ordered AlAs0.4Sb0.6 [Imm2] by r2SCAN meta-GGA => E_form -0.39 eV/atom
ordered GaP0.25As0.75 [Pmm2] by r2SCAN+D3(BJ) => E_form -0.46 eV/atom